Calculated properties

With r2SCANh, we obtain for spinel HgCr2S4 a cell length a of 10.289 Å. In the lab, it shows a = 10.237 Å (spinel).